Crystal  System  Method  Remark  Result
wet-etch step in which aqueous NH2O⁻ breaks the Si-O bond of the SiO2 cluster model Si(OH)2F-OSiH3  associative pathway, 3 additional explicit waters, etchant concentration 1 mol/L  ωB97M-V/SMD//B3LYP-D4  this method missed its lab check  ΔG_RC relative to isolated reactants (T = 25 °C) -42.0 kJ mol⁻¹; Gibbs energy of activation Δ‡G for TS1 measured from the isolated reactants (formation of the Si-O bond, 25 °C) -4.4 kJ mol⁻¹; ΔG(separated reactants → intermediate adduct) at 25 °C -35.2 kJ mol⁻¹; G(TS2) − G(separated reactants) for the Si–O bond-breaking step at 25 °C 20.8 kJ mol⁻¹; free energy of the product complex with respect to the isolated reactants at 25 °C -15.0 kJ mol⁻¹
aqueous cleavage of the B-N bond of B(NH2)(OH)-NHB(NH2)2 (a cluster model of boron nitride) by OH⁻  associative pathway, 3 additional explicit waters, etchant concentration 1 mol/L  r²SCAN-D4/SMD//B3LYP-D4  this method missed its lab check  ΔG_RC relative to isolated reactants (T = 25 °C) 17.2 kJ mol⁻¹; Gibbs energy of activation Δ‡G for TS1 measured from the isolated reactants (formation of the B-O bond, 25 °C) 78.5 kJ mol⁻¹; Gibbs free energy at 25 °C of adduct intermediate Int1 referenced to the infinitely separated reactants 40.4 kJ mol⁻¹; Gibbs energy ΔG of transition state 2 (transfer of hydrogen) relative to the infinitely separated reactants at 25 °C 51.9 kJ mol⁻¹; free energy of intermediate 2 (an adduct) with respect to the isolated reactants at 25 °C 45.6 kJ mol⁻¹; G(TS3, B-N breaking) − ΣG(isolated reactants) at 25 °C 47.3 kJ mol⁻¹
aqueous Si-Cl hydrolysis on post-halogen-etch Si (SiH2(SiH3)-Cl cluster) with H3O⁺ as the acid  associative pathway, 3 additional explicit waters, etchant concentration 1 mol/L  ωB97M-V/C-PCM//B3LYP-D4  this method missed its lab check; probably too high, as the hydronium must stay beside the bond  ΔG_RC relative to isolated reactants (T = 25 °C) 42.5 kJ mol⁻¹; ΔG(separated reactants → intermediate adduct) at 25 °C 63.7 kJ mol⁻¹; G_rel of transition state 2 (H transfer and Si–Cl bond rupture, 25 °C, zero at the isolated reactants) 80.5 kJ mol⁻¹; free energy of the product complex with respect to the isolated reactants at 25 °C 74.6 kJ mol⁻¹
Si–O bond cleavage in SiF3-OSiH3 (a cluster model of SiO2) by H3PO4 together with H3O⁺ in aqueous solution  3 additional explicit water molecules, 1 M preassociated etchant, associative pathway  LC-ωPBE-D3(BJ)/SMD//B3LYP-D4  this method missed its lab check  ΔG_RC relative to isolated reactants (T = 25 °C) 25.4 kJ mol⁻¹; Gibbs energy of activation Δ‡G for TS1 measured from the isolated reactants (formation of the Si-O bond, 25 °C) 34.3 kJ mol⁻¹; Gibbs free energy at 25 °C of adduct intermediate Int1 referenced to the infinitely separated reactants 13.3 kJ mol⁻¹; Gibbs energy ΔG of transition state 2 (transfer of hydrogen) relative to the infinitely separated reactants at 25 °C 31.9 kJ mol⁻¹; free energy of intermediate 2 (an adduct) with respect to the isolated reactants at 25 °C 31.1 kJ mol⁻¹; free energy of the product complex with respect to the isolated reactants at 25 °C 23.1 kJ mol⁻¹
Ge–O bond cleavage in Ge(OH)2F-OGe(OH)3 (a cluster model of GeO2) by F⁻ in aqueous solution  associative pathway, 3 additional explicit waters, etchant concentration 1 mol/L  r²SCAN-D4/SMD//B3LYP-D4  this method missed its lab check  ΔG_RC relative to isolated reactants (T = 25 °C) -14.3 kJ mol⁻¹; Gibbs energy of activation Δ‡G for TS1 measured from the isolated reactants (formation of the Ge-F bond, 25 °C) -4.6 kJ mol⁻¹; Gibbs free energy at 25 °C of adduct intermediate Int1 referenced to the infinitely separated reactants -39.8 kJ mol⁻¹; Gibbs energy of the Ge–O bond-forming transition state (TS2) at 25 °C measured from the reactants at infinite separation -7.3 kJ mol⁻¹; free energy of intermediate 2 (an adduct) with respect to the isolated reactants at 25 °C -21.7 kJ mol⁻¹; TS3 Gibbs energy vs. free reactants (2 H transfers, 25 °C) 0.7 kJ mol⁻¹
aqueous Si(OH)3-CH2CH2SiH3 + F⁻ reaction (Si-C cleavage, SiC or SiCO cluster model)  associative pathway, 3 additional explicit waters, etchant concentration 1 mol/L  ωB97M-V/C-PCM//B3LYP-D4  this method missed its lab check  ΔG_RC relative to isolated reactants (T = 25 °C) 5.9 kJ mol⁻¹; Gibbs energy of activation Δ‡G for TS1 measured from the isolated reactants (formation of the Si-F bond, 25 °C) 52.0 kJ mol⁻¹; ΔG(separated reactants → intermediate adduct) at 25 °C 38.7 kJ mol⁻¹; ΔG of TS2 vs. separated reactants (Si–C cleavage + H transfer, 25 °C) 161.9 kJ mol⁻¹; free energy of the product complex with respect to the isolated reactants at 25 °C -63.2 kJ mol⁻¹
Si–O bond cleavage in Si(OH)2F-OSiH3 (SiO2 cluster model) by HF with H3PO4 in aqueous solution  3 additional explicit water molecules, 1 M preassociated etchant, associative pathway  PBE0-D3(BJ)/SMD//B3LYP-D4  this method missed its lab check  ΔG_RC relative to isolated reactants (T = 25 °C) 15.3 kJ mol⁻¹; Gibbs energy of activation Δ‡G for TS1 measured from the isolated reactants (formation of the Si-F bond, 25 °C) 45.4 kJ mol⁻¹; Gibbs free energy at 25 °C of adduct intermediate Int1 referenced to the infinitely separated reactants 23.8 kJ mol⁻¹; Gibbs energy ΔG of transition state 2 (transfer of hydrogen) relative to the infinitely separated reactants at 25 °C 36.1 kJ mol⁻¹; free energy of intermediate 2 (an adduct) with respect to the isolated reactants at 25 °C 28.9 kJ mol⁻¹; free energy of the product complex with respect to the isolated reactants at 25 °C 22.3 kJ mol⁻¹
aqueous reaction of water with the SiCN model cluster Si(CH3)(NH2)2-NHSiH3 that breaks the Si–N bond  in neat water with 3 additional explicit waters, associative route  r²SCAN-D4/SMD//B3LYP-D4  this method missed its lab check  ΔG_RC relative to isolated reactants (T = 25 °C) 6.8 kJ mol⁻¹; Gibbs energy of activation Δ‡G for TS1 measured from the isolated reactants (formation of the Si-O bond, 25 °C) 65.7 kJ mol⁻¹; Gibbs free energy at 25 °C of adduct intermediate Int1 referenced to the infinitely separated reactants -7.7 kJ mol⁻¹; Gibbs energy ΔG of transition state 2 (transfer of hydrogen) relative to the infinitely separated reactants at 25 °C 26.7 kJ mol⁻¹; free energy of intermediate 2 (an adduct) with respect to the isolated reactants at 25 °C 19.2 kJ mol⁻¹; Gibbs free energy change for forming the third intermediate (adduct) from the isolated reactants at 25 °C 8.6 kJ mol⁻¹
Si–O bond cleavage by aqueous HF2⁻ in the low-k organosilicate cluster model Si(CH3)2(OH)-OSiH3  associative pathway, 3 additional explicit waters, etchant concentration 1 mol/L  r²SCAN-D4/SMD//B3LYP-D4  this method missed its lab check  ΔG_RC relative to isolated reactants (T = 25 °C) 14.2 kJ mol⁻¹; Gibbs energy of activation Δ‡G for TS1 measured from the isolated reactants (formation of the Si-F bond, 25 °C) 67.4 kJ mol⁻¹; ΔG(separated reactants → intermediate adduct) at 25 °C 59.0 kJ mol⁻¹; G_rel of transition state 2 (H transfer and Si–O bond rupture, 25 °C, zero at the isolated reactants) 58.6 kJ mol⁻¹; free energy of the product complex with respect to the isolated reactants at 25 °C 11.5 kJ mol⁻¹
Si–Ge bond cleavage in SiF3-GeH3 (a cluster model of SiGe) by F⁻ in aqueous solution  associative pathway, 3 additional explicit waters, etchant concentration 1 mol/L  LC-ωPBE-D3(BJ)/SMD//B3LYP-D4  this method missed its lab check  ΔG_RC relative to isolated reactants (T = 25 °C) 40.7 kJ mol⁻¹; Gibbs free energy at 25 °C of adduct intermediate Int1 referenced to the infinitely separated reactants -16.2 kJ mol⁻¹; Gibbs energy of the Si–O bond-forming transition state (TS2) at 25 °C measured from the reactants at infinite separation 7.2 kJ mol⁻¹; free energy of intermediate 2 (an adduct) with respect to the isolated reactants at 25 °C -4.0 kJ mol⁻¹; G(TS3, Si-Ge breaking) − ΣG(isolated reactants) at 25 °C 58.0 kJ mol⁻¹; relative Gibbs energy of IM3 at 25 °C (bond broken, new group bound to the center, separated reactants = 0) 29.0 kJ mol⁻¹
aqueous Si-O scission with HF as the etching species (Si(OH)3-OSiH3 cluster for SiO2)  associative pathway, 2 additional explicit waters, etchant concentration 1 mol/L  LC-ωPBE-D3(BJ)/SMD//B3LYP-D4  this method missed its lab check  ΔG_RC relative to isolated reactants (T = 25 °C) 22.0 kJ mol⁻¹; Gibbs activation energy ΔG‡ of TS1 measured from the separate reactants (2 H transfers with formation of the Si-F bond, 25 °C) 67.0 kJ mol⁻¹; Gibbs free energy at 25 °C of adduct intermediate Int1 referenced to the infinitely separated reactants 54.1 kJ mol⁻¹; free energy of intermediate 2 (an adduct) with respect to the isolated reactants at 25 °C 44.6 kJ mol⁻¹; free energy of the product complex with respect to the isolated reactants at 25 °C 20.7 kJ mol⁻¹
Si–Si oxidation reaction between the HO2⁻ anion and the Si(SiH3)2(OH)–SiH3 molecular cluster model of silicon in water  4 extra explicit H2O, [etchant] = 1 M, multistep oxidation pathway  PBE0-D3(BJ)/SMD//B3LYP-D4  this method missed its lab check  ΔG_RC relative to isolated reactants (T = 25 °C) -18.8 kJ mol⁻¹; Gibbs energy of activation Δ‡G for TS1 measured from the isolated reactants (formation of the Si-O bond, 25 °C) 25.5 kJ mol⁻¹; ΔG(separated reactants → intermediate adduct) at 25 °C 3.5 kJ mol⁻¹; second transition-state free energy at 25 °C for silicon–oxygen bond formation with hydrogen transfer and cleavage of the Si–Si and O–O bonds, referenced to infinitely separated reactants 16.3 kJ mol⁻¹; free energy of the product complex with respect to the isolated reactants at 25 °C -509.4 kJ mol⁻¹
aqueous-phase oxidation of Ge(SiH3)(OH)2-SiH3 (a model cluster for SiGe) with Br2 at the Ge-Si bond  concerted oxidation with 3 additional explicit waters, etchant concentration 1 mol L⁻¹  LC-ωPBE-D3(BJ)/SMD//B3LYP-D4  this method missed its lab check  ΔG_RC relative to isolated reactants (T = 25 °C) 24.5 kJ mol⁻¹; Gibbs free energy of the transition state (Ge–Br and Si–Br formation, Ge–Si and Br–Br cleavage) relative to the separated reactants at 25 °C 100.0 kJ mol⁻¹; free energy of the product complex with respect to the isolated reactants at 25 °C -285.1 kJ mol⁻¹
aqueous cleavage of the Si-O bond of Si(CH2Cl)(OH)2-OSiH3 (a cluster model of a low-k film or a silane's monolayer) by acid hydrolysis with H3O⁺  associative pathway, 3 additional explicit waters, etchant concentration 1 mol/L  ωB97M-V/C-PCM//B3LYP-D4  this method missed its lab check; probably too high, as the hydronium must stay beside the bond  ΔG_RC relative to isolated reactants (T = 25 °C) 39.0 kJ mol⁻¹; ΔG(separated reactants → intermediate adduct) at 25 °C 85.4 kJ mol⁻¹; G_rel of transition state 2 (H transfer and Si–O bond rupture, 25 °C, zero at the isolated reactants) 92.8 kJ mol⁻¹; free energy of the product complex with respect to the isolated reactants at 25 °C 59.4 kJ mol⁻¹
cleavage of the Ge–O bond by H2O2 (O–O bond retained) in water for the GeF3-OGe(OH)3 cluster model of GeO2  associative pathway, 3 additional explicit waters, etchant concentration 1 mol/L  LC-ωPBE-D3(BJ)/SMD//B3LYP-D4  this method missed its lab check  ΔG_RC relative to isolated reactants (T = 25 °C) 30.2 kJ mol⁻¹; Gibbs free energy at 25 °C of adduct intermediate Int1 referenced to the infinitely separated reactants -2.4 kJ mol⁻¹; free energy of intermediate 2 (an adduct) with respect to the isolated reactants at 25 °C -5.7 kJ mol⁻¹; G_rel of the 3rd TS (Ge-O bond-forming step, T = 25 °C, zero at separated reactants) 3.6 kJ mol⁻¹; Gibbs free energy change for forming the third intermediate (adduct) from the isolated reactants at 25 °C -10.7 kJ mol⁻¹; ΔG(INT4) vs. separated reactants (adduct, 25 °C) -29.4 kJ mol⁻¹
Si(OSiH3)3-H + H2F3⁻ (Si-H cleavage in water, Si native oxide cluster model)  associative pathway, 3 additional explicit waters, etchant concentration 1 mol/L  PBE0-D3(BJ)/SMD//B3LYP-D4  this method missed its lab check  ΔG_RC relative to isolated reactants (T = 25 °C) 37.6 kJ mol⁻¹; Gibbs activation energy ΔG‡ of TS1 measured from the separate reactants (2 H transfers with formation of the Si-F bond, 25 °C) 63.2 kJ mol⁻¹; Gibbs free energy at 25 °C of adduct intermediate Int1 referenced to the infinitely separated reactants 47.4 kJ mol⁻¹; relative Gibbs energy of TS2 (Si-F formation and H transfer, 25 °C, separated reactants = 0) 88.4 kJ mol⁻¹; free energy of intermediate 2 (an adduct) with respect to the isolated reactants at 25 °C 63.0 kJ mol⁻¹; Gibbs energy of the third transition state relative to the separated reactants (Si-H breaks and 3 H transfers, 25 °C) 86.0 kJ/mol
oxidation of the silicon model compound SiH(SiH3)2–H at the Si–H bond with ClO⁻ in water  3 extra explicit H2O, [etchant] = 1 M, multistep oxidation pathway  LC-ωPBE-D3(BJ)/SMD//B3LYP-D4  this method missed its lab check  ΔG_RC relative to isolated reactants (T = 25 °C) 43.9 kJ mol⁻¹; Gibbs energy of activation Δ‡G for TS1 measured from the isolated reactants (formation of the Si-O bond, 25 °C) 56.7 kJ mol⁻¹; ΔG(separated reactants → intermediate adduct) at 25 °C 55.3 kJ mol⁻¹; Gibbs energy of the second transition state relative to the separated reactants (H-O forms, Si-H breaks and O-Cl breaks, 25 °C) 126.2 kJ/mol; free energy of the product complex with respect to the isolated reactants at 25 °C -358.1 kJ mol⁻¹
aqueous cleavage of the Si-N bond of Si(NH2)2-NH in the ring Si(NH2)2NH(SiH2NH)2 (a cluster model of silicon nitride) by HF with H3O⁺  3 additional explicit water molecules, 1 M preassociated etchant, associative pathway  PBE0-D3(BJ)/SMD//B3LYP-D4  this method missed its lab check  ΔG_RC relative to isolated reactants (T = 25 °C) -36.5 kJ mol⁻¹; Gibbs energy of activation Δ‡G for TS1 measured from the isolated reactants (formation of the Si-F bond, 25 °C) -15.7 kJ mol⁻¹; Gibbs free energy at 25 °C of adduct intermediate Int1 referenced to the infinitely separated reactants -83.0 kJ mol⁻¹; Gibbs energy of the Si–O bond-forming transition state (TS2) at 25 °C measured from the reactants at infinite separation -59.3 kJ mol⁻¹; free energy of intermediate 2 (an adduct) with respect to the isolated reactants at 25 °C -78.7 kJ mol⁻¹; TS3 Gibbs energy vs. free reactants (2 H transfers, 25 °C) -62.2 kJ mol⁻¹
the aqueous cleavage of the In-O bond of In(OH)2(H2O)-OIn(OH)2(H2O) (a cluster model of In2O3) by HF  3 further explicit waters, etchant at 1 mol/L, a path on which the metal first binds the new group  PBE0-D3(BJ)/SMD//B3LYP-D4  this method missed its lab check; includes the metal's uptake of water; the metal may hold too few waters; forms with a further bridge, which can be much lower, were left out  ΔG_RC relative to isolated reactants (T = 25 °C) -56.9 kJ mol⁻¹; Gibbs energy of activation Δ‡G for TS1 measured from the isolated reactants (formation of the In-F bond, 25 °C) -24.1 kJ mol⁻¹; relative Gibbs energy ΔG of the intermediate (bond uncleaved, incoming non-water group bound to the metal, 25 °C, separated reactants as zero) -70.1 kJ mol⁻¹; G(TS2) − G(separated reactants) for the In–O bond-breaking step at 25 °C -23.7 kJ mol⁻¹; free energy of the product complex with respect to the isolated reactants at 25 °C -40.6 kJ mol⁻¹
the aqueous cleavage of the Si-N bond of Si(OH)3-NH2 (a cluster model of silicon nitride) by water (helped by NH3)  3 further explicit waters, etchant at 1 mol/L, associative path  LC-ωPBE-D3(BJ)/SMD//B3LYP-D4  this method missed its lab check  ΔG_RC relative to isolated reactants (T = 25 °C) 27.3 kJ mol⁻¹; Gibbs free energy of the first transition state (Si-O bond formation and H transfer) relative to the separated reactants at 25 °C 43.2 kJ mol⁻¹; Gibbs free energy at 25 °C of adduct intermediate Int1 referenced to the infinitely separated reactants 13.8 kJ mol⁻¹; free energy of intermediate 2 (an adduct) with respect to the isolated reactants at 25 °C -2.3 kJ mol⁻¹; G(TS3, Si-N breaking) − ΣG(isolated reactants) at 25 °C 12.0 kJ mol⁻¹; free energy of the product complex with respect to the isolated reactants at 25 °C -34.4 kJ mol⁻¹
wet-etch reaction in which aqueous HF2⁻ breaks the Si-Si bond of silicon modeled as a Si(OH)F2-SiH3 cluster  associative pathway, 3 additional explicit waters, etchant concentration 1 mol/L  ωB97M-V/SMD//B3LYP-D4  this method missed its lab check  ΔG_RC relative to isolated reactants (T = 25 °C) 19.8 kJ mol⁻¹; Gibbs free energy of the first transition state (Si-F bond formation and H transfer) relative to the separated reactants at 25 °C 23.0 kJ mol⁻¹; Gibbs free energy at 25 °C of adduct intermediate Int1 referenced to the infinitely separated reactants -1.6 kJ mol⁻¹; ΔG(isolated reactants → TS2) at 25 °C (Si-F formation and 3 H transfers in TS2) 34.6 kJ mol⁻¹; free energy of intermediate 2 (an adduct) with respect to the isolated reactants at 25 °C -12.6 kJ mol⁻¹; Gibbs energy of the third transition state relative to the separated reactants (Si-Si breaks, 25 °C) 49.4 kJ/mol
aqueous Si–N hydrolysis assisted by H3PO4 at the SiH-NH corner site of a Si4(NH)6 cage cluster model of silicon nitride with the remaining corners capped by H  associative pathway, 3 additional explicit waters, etchant concentration 1 mol/L  ωB97M-V/C-PCM//B3LYP-D4  this method missed its lab check  ΔG_RC relative to isolated reactants (T = 25 °C) 9.9 kJ mol⁻¹; ΔG(separated reactants → intermediate adduct) at 25 °C 10.0 kJ mol⁻¹; free energy of the product complex with respect to the isolated reactants at 25 °C -111.3 kJ mol⁻¹
wet-etch step in which aqueous OH⁻ breaks the Ge-Si bond of the SiGe cluster model GeH2(OH)-SiH3  associative pathway, 3 additional explicit waters, etchant concentration 1 mol/L  r²SCAN-D4/SMD//B3LYP-D4  this method missed its lab check  ΔG_RC relative to isolated reactants (T = 25 °C) 7.6 kJ mol⁻¹; Gibbs free energy of the first transition state (Ge-O bond formation and H transfer) relative to the separated reactants at 25 °C 32.8 kJ mol⁻¹; Gibbs free energy at 25 °C of adduct intermediate Int1 referenced to the infinitely separated reactants 29.5 kJ mol⁻¹; G(TS2) − G(separated reactants) for the Ge–Si bond-breaking step at 25 °C 90.8 kJ mol⁻¹; second-intermediate free energy referenced to the free reactants (bond broken, entering group bonded to the centre, 25 °C) 70.8 kJ mol⁻¹; relative Gibbs energy of the third transition state (hydrogen transfer, 25 °C, separated reactants = 0) 71.2 kJ mol⁻¹
Si–N bond cleavage by aqueous HF2⁻ in the silicon nitride cluster model Si(NHSiH3)2F-NHSiH3  associative pathway, 3 additional explicit waters, etchant concentration 1 mol/L  ωB97M-V/C-PCM//B3LYP-D4  this method missed its lab check  ΔG_RC relative to isolated reactants (T = 25 °C) 26.1 kJ mol⁻¹; Gibbs energy of activation Δ‡G for TS1 measured from the isolated reactants (formation of the Si-F bond, 25 °C) 44.3 kJ mol⁻¹; Gibbs free energy at 25 °C of adduct intermediate Int1 referenced to the infinitely separated reactants 23.2 kJ mol⁻¹; Gibbs free energy change from the isolated reactants to the second transition state (involving 2 H transfers) at 25 °C 40.2 kJ mol⁻¹; free energy of intermediate 2 (an adduct) with respect to the isolated reactants at 25 °C 15.7 kJ mol⁻¹; G(TS3, Si-N breaking) − ΣG(isolated reactants) at 25 °C 22.9 kJ mol⁻¹